Calculated properties

When a Ga atom (bonded to 4 O; 3.54 Å from the defect) at an O vacancy with one H 3.7 Å away (charge -1; as H on metal; the missing O was bonded to 1 Ga and 3 Zn; the metals nearest to the vacant site are Ga at 1.3 Å, Ga at 1.7 Å, Zn at 2.3 Å, Zn at 3.3 Å and Zn at 3.4 Å) in In-Ga-Zn oxide (amorphous, 1:3:6 metal atomic ratio) is calculated with r2SCAN (remark: not checked against measurements; a learned potential made the glass; metals trap two of the electrons, and in HSE06 such forms are almost never as stable as charge +1; without the cell's charged background, about 0.2 eV higher per unit of positive charge; with the core hole its sign may differ), the initial-state Ga 1s binding-energy shift (relative to its element's mean in the defect-free film) is -0.15 eV and the initial-state Ga 1s binding-energy shift (relative to the same atom without the defect) is 0.07 eV.

We ran r2SCAN on a Ga atom (bonded to 4 O; to 5 O without the defect; 3.18 Å from the defect) at interstitial H (charge -1; as a hydroxyl; nearest metals Zn at 2.4 Å, Zn at 2.5 Å, In at 2.7 Å, In at 3.0 Å and Zn at 3.1 Å) in In-Ga-Zn oxide (amorphous, 5:1:3 metal atomic ratio) (remark: not checked against measurements; a learned potential made the glass; it may ionize in a larger cell; metals trap two of the electrons, and in HSE06 such forms are almost never as stable as charge +1; without the cell's charged background, about 0.2 eV higher per unit of positive charge; with the core hole its sign may differ) and found that its initial-state Ga 1s binding-energy shift (relative to its element's mean in the defect-free film) is -0.27 eV and its initial-state Ga 1s binding-energy shift (relative to the same atom without the defect) is -0.01 eV.